Computed values

With PBEsol ΔSCF on r²SCAN+rVV10 geometries, we obtain for a surface Si atom (bonded to O and Si, and to 2 F and N of the adsorbate; 0.4 Å below the adsorbate-free surface's top heavy atom) beside reacted NF3 (split into N (on Si) and 3 × F (on Si)) on (OH + H)/Si(100)-(2×1) (one pair per dimer, all OH on one side of the row) (coverage 0.85 per nm²) (remark: other products may be lower) a core-level Si 2p3/2 binding energy (from the vacuum level of the adsorbate-free surface, calibrated to one measured line) of 106.14 eV and a core-level Si 2p3/2 binding-energy shift (relative to the substrate's own line) of 2.43 eV.
Calculations on a surface Si atom (bonded to 3 O, and to Cl of the adsorbate; 3.4 Å below the adsorbate-free surface's top heavy atom) beside reacted BCl3 (split into BCl2 (on O) and Cl (on Si)) on F-terminated amorphous SiO$_{2}$ (4.1 F nm⁻²) (coverage 0.69 per nm²) with PBEsol ΔSCF on r²SCAN+rVV10 geometries (remark: its lab check passed, but had no case like this; one small patch, and a learned potential made the glass; the surface is metastable, as it has a lower form; other products may be lower) yield a core-level Si 2p3/2 binding energy (from the vacuum level of the adsorbate-free surface, calibrated to one measured line) of 109.14 eV and a core-level Si 2p3/2 binding-energy shift (relative to the substrate's own line) of -0.11 eV.